DFT results

- bare Pt(111) surface, ordered monolayer of the thiol C10H5F17S (R-SH → RS* + ½ H2, R = 1H,1H,2H,2H-perfluorodecyl), grafting density 3 molecules/nm², 1 per simulation cell: rev-vdW-DF2 (remark: not checked against measurements) reaction energy per molecule relative to the uncoated surface and gas-phase molecules (negative = favorable) -2.16 eV, areal reaction energy ΔE/A (uncoated surface and gas as reference, ΔE < 0 favorable) -6.5 eV/nm², work function of the bare surface 5.98 eV
- wurtzite AlN, nearest-neighbor Hf(Al)–Be(Al) pair, charge -1, spin 1/2, about C1 symmetry, nucleus: N with 4 Al at 1.87 to 1.90 Å, 3.5 Å from the atom with the most spin: DFT-HSE06 atomic p spin population ρ_p (PAW sphere) 0.014 electrons
- amorphous gallium zinc oxide with an atomic Ga:Zn ratio of 1:2, Zn atom (bonded to 5 O at 1.94 to 2.23 Å), defect-free, melt-quenched sample 4: HSE06 on r2SCAN geometries (remark: such values missed their lab check; a learned potential made the glass) zinc-67 quadrupolar coupling C_Q 28.3 MHz
- the reaction Al(CH3)Cl* → Al(CH3)* + Cl* on Ni(111): rev-vdW-DF2 (remark: this method puts whole depositions too far uphill) energy of reaction with all species adsorbed separately -0.22 eV
- isolated Ir adatom at the B-type step (triangular microfacet) on Re(0001): RPBE energy at the lower step edge relative to the terrace -0.574 eV
- Ge (Fd-3m), ordered alloy with Al on 1 of 16 Ge sites, neutral Ge15Al cell of symmetry F-43m: DFT-r2SCAN average cell edge a reduced to the host unit cell 5.694 Å
- InGaZnO4 (P2/m), Sn on In's site next to Zn on Ga's site, with its cations ordered, on the In site with 6 O neighbours at a mean 2.19 Å, net spin 1 μB at charge +1 and 0 μB at charge 0: DFT-r2SCAN (remark: one charge would lose its carrier to a band) offset ΔQ of the potential energy curve minima for charge states +1 and 0 0.93 amu^½ Å, largest atomic displacement between the +1 and 0 charge states 0.05 Å
- additional beryllium atom in the amorphous Ni55W45 matrix, starting positions at the largest voids, after relaxation, mean over sites: RPBE on r2SCAN geometries (remark: not checked against measurements; a learned potential made the glass) formation energy in the Be-rich limit (bulk Be reference) -0.45 eV, E_sol at the TS of the minimum-barrier hop (vs. bulk Be) 0.68 eV
- SiO2(101) (α-cristobalite, 4.9 single silanols/nm²), reaction O-AlBr2* + NH3 → O-AlBr(NH2)* + HBr (co-reactant's ligand exchange; following O-H* + AlBr3 → O-AlBr2* + HBr; the grafted Al is bonded to one O and one OH of the surface), cell area 1.63 nm²: r2SCAN+rVV10 (remark: the saddle covers only part of the step; the saddle may be that of another motion) μ_z(TS) − μ_z(initial surface) per cell with z pointing out of the surface 0.09 e Å
- cubic BN (F-43m, cubic), nearest-neighbor Va(B)–Hf(B) pair, at the global minimum of its migration energy profile: DFT-HSE06 (remark: not checked against measurements) trace of the relaxation volume tensor for q = -2, E_F at the VBM 16.4 Å^3, defect relaxation volume in charge state -2 at E_F = E_CBM 15.3 Å^3
- gas-phase protolysis TaH2(CH3O)Cp2 + CH3OH → TaH(CH3O)2Cp2 + H2: transition-state theory with Eckart tunneling on PBE0-D3(BJ)//ωB97X-D3(BJ) (remark: the same calculation in ωB97M-V missed its lab check on rates; part of the path wasn't followed, so the barrier may be higher) log10 of the bimolecular rate constant in cm³/(molecule·s) at 100 °C (high-pressure limit) -26.3, log10 of the bimolecular rate constant in cm³/(molecule·s) at 200 °C (high-pressure limit) -23.8, log10 of the bimolecular rate constant in cm³/(molecule·s) at 300 °C (high-pressure limit) -22.1, log10 of the bimolecular rate constant in cm³/(molecule·s) at 400 °C (high-pressure limit) -20.9
- amorphous In-Zn oxide (In:Zn = 1:3), defect-free: r2SCAN ΔSCF (remark: such values missed their lab check; a learned potential made the glass) change in the mean O 1s − In 3d binding-energy difference relative to crystalline In2O3, mean over 7 quenched samples 0.01 eV, lowest shift among 7 quenched samples in the mean O 1s minus In 3d binding-energy difference, referenced to crystalline In2O3 -0.10 eV, shift of the mean BE(O 1s) − BE(In 3d) versus crystalline In2O3, maximum over 7 quenched samples 0.06 eV, 1σ scatter of the shift in mean BE(O 1s) − mean BE(In 3d) over 7 quenched structures 0.05 eV, change in the mean O 1s − Zn 2p binding-energy difference relative to crystalline ZnO, mean over 7 quenched samples -0.48 eV, lowest shift among 7 quenched samples in the mean O 1s minus Zn 2p binding-energy difference, referenced to crystalline ZnO -0.57 eV
- cubic Al2Pt (Fm-3m, cubic), O(i) defect, another low-energy site, O next to 3 Al, host Pt displaced off lattice sites, 1.15 Å from the nearest ideal Pt site: DFT-r2SCAN O Bader charge -1.76 e, Bader atomic volume of oxygen 16.0 Å^3
- MoO2Cl2 adsorption on the bare tetragonal-phase SrTiO3(001) slab, TiO2 termination, coverage 0.83 per nm², reacted: split into MoO2 (on O and Ti) and 2 × Cl (on Ti), 2 Mo-Cl bonds opened: r2SCAN+rVV10 (remark: not checked against measurements; the real surface's reconstruction is left out; other products may be lower) reactive adsorption energy from the gas (negative if exothermic) -3.36 eV
- AlEt3 adsorbed on bare β-Si3N4(0001), coverage 0.67 per nm², intact: HSE06-D3//r2SCAN+rVV10 (remark: not checked against measurements; counts from the monomer, though the vapour can be largely dimers; the surface is metastable, as it has a lower form; at best metastable, as a reacted form is lower in r2SCAN+rVV10) E_ad (negative values indicate attraction to the surface) -4.56 eV
- the second intermediate in the aqueous cleavage of the Si-O bond of Si(OSiH3)F2-OSiH3 (a cluster model of SiO2) by water, 1 further explicit water, in pure water, associative path; at this point: adduct: ωB97M-V/SMD//B3LYP-D4 WBI of the Si–O bond to the leaving group 0.36, IAO charge on the central Si atom 1.99 e, partial charge on the leaving oxygen from intrinsic atomic orbital analysis -0.84 e
- diffusion of the pair of substitutional P and a vacancy on Ni sites along the coincidence interface of NiAl(110) with Si-terminated 3C-SiC(111), 10:14 supercell match, relative rotation 10.9°, with the strain (1.4% and -0.6%) applied to SiC: DFT-PBEsol (remark: the same calculation in r2SCAN missed its lab check; an idealized interface) segregation energy relative to the same defect in bulk NiAl (negative = favourable) -1.52 eV
- hexagonal AlNTi2 (P63/mmc, hexagonal), bound F–vacancy pair, with the vacancy on the Ti site,, F coordination: 1 Al + 2 Ti: DFT-r2SCAN F LVM energy (lowest of 3 modes, fixed host) 35 meV, F vibrational energy ħω (middle of three modes, frozen host lattice) 39 meV, highest of the three localised-mode energies of fluorine (frozen host) 67 meV
- Ir (Fm-3m), randomly placed Ru atoms on Ir sites, 5.8 per 100 lattice sites: r2SCAN on PBEsol geometries density of states at the Fermi level 0.82 states/(eV atom)
- CH3CHC adsorbate on Rh(100): r2SCAN+rVV10//rev-vdW-DF2 (remark: the same calculation in rev-vdW-DF2 missed its lab check) E_form using CH4 gas and H2 gas as references 1.98 eV
- polar o-Hf0.25Zr0.75O2 with 12.5% of the cations replaced by Ga and 3.12% of the O sites left vacant as compensation, no applied stress, one SQS realization with cell contents Zr21Hf7Ga4O62: DFT-r2SCAN (remark: not checked against measurements; the polar phase is strongly distorted) calculated E_gap (counting any defect levels) 4.32 eV
- isolated W adatom on Ti(0001): r2SCAN+rVV10 (remark: this method missed its lab check on metal adatoms; functionals disagree on its spin) ΔE_ads from the free atom (negative = exothermic) -5.482 eV
- amorphous indium gallium oxide with an atomic In:Ga ratio of 3:1, O atom (bonded to 3 In and 1 Ga at 1.97 to 2.20 Å), defect-free, melt-quenched sample 5: DFT-r2SCAN (remark: such values missed their lab check; a learned potential made the glass) ¹⁷O QCC (C_Q) 1.53 MHz, electric-field-gradient (EFG) asymmetry η 0.61
- amorphous oxide with a metal composition of In:Ga:Zn = 1:1:4, Zn atom (bonded to 5 O; 2.56 Å from the defect) at an O vacancy with one H 2.1 Å away (charge -1; as H on metal; the missing O was bonded to 1 Ga and 2 Zn; the metals nearest to the vacant site are Ga at 1.5 Å, Zn at 1.6 Å, Zn at 1.9 Å, Ga at 3.3 Å and Zn at 3.4 Å): DFT-r2SCAN (remark: not checked against measurements; a learned potential made the glass; it may ionize in a larger cell; metals trap two of the electrons, and in HSE06 such forms are almost never as stable as charge +1; without the cell's charged background, about 0.2 eV higher per unit of positive charge; with the core hole its sign may differ) initial-state zinc 1s core-electron binding energy minus its mean value in the film without defects -0.33 eV, initial-state Zn 1s core-level binding energy shift relative to the same atom in the defect-free structure -0.04 eV